First-principles data

DFT-LDA run on SnZn3 (Pm-3m), on the lattice of SnNi3 finished: calculated band gap = 0.00 eV
PET-MAD-S 1.6+D3(BJ) (machine-learned potential) run on Li2Na2Rb2SbP (#6) finished: lowest optical phonon at the zone centre (negative if imaginary) = 52.57 cm⁻¹
HSE06 hybrid DFT run on Sr2CaPBi (P4/mmm) finished: calculated smallest direct gap = 0.296 eV
DFT (PBEsol) run on Zn2CdMg3Te6 (#8) finished: calculated band gap = 1.52 eV
PET-OMat-S (machine-learned potential) run on Cu3Pt4Co (#139) finished: bulk modulus = 186 GPa
DFT (PBEsol) run on Ru8W (#139) finished: bulk modulus = 339 GPa
DFT (PBEsol) run on Ni5Fe3 (#123) finished: density = 8.974 g/cm³, mean distance to the nearest neighbour = 2.468 Å, lattice constant a = 2.470 Å, lattice constant c = 13.98 Å, mean distance from the Fe site to its 12 nearest neighbours = 2.471 Å
Hartree-Fock run on NbCs3O4 (#44), (001)-plane biaxial strain: +1.5%, cell clamped out of plane finished: calculated band gap = 11.86 eV